Simulation summary

Within GGA-PBE, CuNa2Si2O6 (P21/c) (remark: doubtful) is found to have an electron effective mass m* of 7.18 m0. Within HSE06+D3(BJ)-ATM, Mg3ZnO4 (Cmmm) (+2.4% biaxial strain in the (001) plane) is found to have a calculated VBM–CBM gap of 4.85 eV. Mo4NbEr (F-43m) was studied in PET-OMat-S (machine-learned potential), where its G_VRH equals 51.65 GPa, its E_VRH equals 141.5 GPa, its elastic modulus C11 equals 241.3 GPa, its elastic modulus C12 equals 151.3 GPa and its elastic modulus C44 equals 56.64 GPa. Within Tersoff (force field), Ge3Si13 (Cm) (-0.8% biaxial strain in the (001) plane) is found to have an atomic volume of 20.3 A^3/atom. Within GGA-PBEsol, Sb3N5 (Cmcm) (+2.4% uniaxial strain along [001], other dimensions held) is found to have an average nearest-neighbor distance ⟨dNN⟩ of 2.068 Å, a shortest N–X distance (X in the first shell) of 2.025 Å and a longest N–neighbour distance in the first coordination sphere of 2.267 Å. Within GGA-PBE, corundum-type Ti2O3 (R-3c) (remark: doubtful) is found to have an electronic density of states near the Fermi level (within about 0.2 eV) of 0.416 states/eV per atom. Al2Se2ClBr (Pmm2) (-1.2% biaxial strain in the (001) plane) was studied in PBE+D3(BJ), where its minimum optical phonon frequency ω_min at the Γ point (imaginary modes negative) equals 59.76 cm-1, its ⟨ε∞⟩ equals 5.610 and its static refractive index n(0) averaged over directions equals 2.369. Y2CN (R-3m) was studied in GGA-PBE, where its ΔEf equals -0.83 eV/atom. Rb2InGaSe4 (I-42m) was studied in GGA-PBEsol, where its bulk elastic modulus equals 23 GPa. Ta2O5 (Cmmm) was studied in GGA-PBEsol, where its ⟨ε∞⟩ equals 5.513 and its static refractive index n(0) averaged over directions equals 2.348. Experimentally, Ta2O5 (phase not stated) has an electronic permittivity of 4.84 (from refractive index squared) and a refractive index of 2.24 (single crystal, at 514.5 nm). TeF4 (P212121) was studied in PBEsol+D3(BJ), where its electron effective mass m* equals 1.16 m0. Within LDA, cubic BiBaO3 (Fm-3m) is found to have an electronic density of states near the Fermi level (within about 0.2 eV) of 0.119 states/eV per atom.